Simulation summary

With HSE06, we obtain for Mg3Ge2ZnO6 (Pm) (remark: doubtful: it includes the strain energy of another functional's geometry) a formation energy of -1.86 eV/atom.